{"formula": "a-SiO2/a-InGaZnO4 stack (model 2)", "case": "Si atom (bonded to 4 O at 1.61 to 1.62 Å; 6.1 Å into the amorphous SiO2 from the interface) in a stack", "xc": "PBEsol ΔSCF on HSE06 geometries", "remark": "atoms' shifts narrowly missed their lab check; one small model of the interface; the frozen core made Si's shifts 12% too large in test molecules", "Si 2p core-level shift with respect to the mean binding energy in the a-SiO2 interior [eV]": 0.21, "initial-state Si 2p CLS (vs. a-SiO2 interior average) [eV]": 0.22, "Si 2p final-state shift vs. the mean BE inside the a-SiO2 layer [eV]": -0.01}
{"formula": "silanol-terminated SiO2 (α-cristobalite, (101) face) with 4.9 single ≡Si–OH sites per nm²", "case": "Cl atom (bonded to B) of intact adsorbed BCl3, coverage 0.61 per nm²", "xc": "HSE06 ΔSCF on r2SCAN+rVV10 geometries", "remark": "its lab check passed, but had no case like this", "Cl 2p3/2 core-level binding energy (CLBE, from the surface's pre-adsorption vacuum level, aligned to one measured peak) [eV]": 204.79}
{"formula": "bare Co(0001)", "case": "ordered monolayer of the thiol C2H6S (R-SH → RS* + ½ H2, R = ethyl), 4.76 molecules per nm², 1 per cell", "xc": "BEEF-vdW on rev-vdW-DF2 geometries", "remark": "this kind of calculation missed its lab check; such changes were mostly too negative", "overlayer-induced change in work function ΔW [eV]": -1.79}
{"formula": "gas-phase dissociative electron attachment e⁻ + Zr(CH2SiMe3)Cl3 → Zr(CH2SiMe3)Cl2 + Cl⁻", "xc": "B2GP-PLYP-D3(BJ)//ωB97X-D3(BJ)", "remark": "not checked against measurements", "reaction threshold energy from thermochemistry at 0 K [eV]": 1.67}
{"formula": "one additional Li atom in an sp²-bonded amorphous BN network", "case": "charge +1, Fermi level at mid-gap, mean over cells' lowest sites", "xc": "HSE06 on r2SCAN geometries", "remark": "not checked against measurements; the glass is a bond-switching model; the glass settled further in some cells", "incorporation energy relative to an isolated Li atom [eV]": -3.43}
{"formula": "lone Hf atom on a substrate-free pristine 1H-MoTe2 single layer", "xc": "r2SCAN+rVV10", "remark": "this method missed its lab check; the top is a crossing of two electronic states", "saddle-point energy for permeation relative to the free atom [eV]": -1.75, "energy at the through-sheet saddle point with respect to bulk hafnium [eV]": 4.94}
{"formula": "the gas-phase reaction Hf(NEt2)(OMe)3 → Hf(NEt2)(OMe)2 + OMe", "xc": "a collision-limit estimate on ωB97M-V//PBE0-D3(BJ)", "remark": "not checked against measurements", "log10 of the upper-bound first-order rate constant (s⁻¹) in the high-pressure limit at 200 °C": -34.6, "log10 of the upper-bound first-order rate constant (s⁻¹) in the high-pressure limit at 300 °C": -25.2, "log10 of the upper-bound first-order rate constant (s⁻¹) in the high-pressure limit at 400 °C": -18.6}
{"formula": "gas-phase dissociation Si(nPr)Cl2 → Si(nPr)Cl + Cl", "xc": "CCSD(T)//ωB97X-D3(BJ)", "remark": "not checked against measurements", "bond dissociation energy (BDE) at 0 K [eV]": 3.34}
{"formula": "gas-phase ion-pair formation e⁻ + c-C4F6 → C4F5⁺ (SMILES F[C]1C(F)=C(F)C1(F)F) + F⁻ + e⁻", "case": "parent molecule: hexafluorocyclobutene", "xc": "CCSD(T)//ωB97X-D3(BJ)", "remark": "not checked against measurements", "reaction threshold energy from thermochemistry at 0 K [eV]": 9.77}
{"formula": "hydroxylated m-HfO2(-111) slab with 2.3 singly coordinated and 2.3 bridge-bonded OH groups per nm² of surface", "case": "surface Hf atom (bonded to 6 O, and to N of the adsorbate; 1.8 Å below the adsorbate-free surface's top heavy atom) beside intact adsorbed HNMe2, coverage 0.76 per nm²", "xc": "PBEsol ΔSCF on r2SCAN+rVV10 geometries", "remark": "its lab check passed, but had no case like this; less sure for a transition metal in a compound", "Hf 4f7/2 BE shift from the substrate signal [eV]": 0.12}
{"formula": "gaseous IrOBr3", "case": "name: tribromooxoiridium", "xc": "ωB97M-V//ωB97X-D3(BJ)", "Br 4p component of the MO emptied upon vertical ionization [%]": 50, "Ir 5d component of the MO emptied upon vertical ionization [%]": 40, "O 2p component of the MO emptied upon vertical ionization [%]": 10, "root-mean-square orbital radius r_rms of the electron removed by vertical ionization [angstrom]": 2.0}
{"formula": "gas-phase dissociative ionization e⁻ + Nb(NMe2)4 → Nb(NMe2)3 + NMe2⁺ + 2 e⁻", "xc": "r2SCAN-D4//ωB97X-D3(BJ)", "remark": "not checked against measurements; a ground state's spin is unsure; the ion is taken intact, though it has a lower isomer", "reaction threshold energy from thermochemistry at 0 K [eV]": 11.94}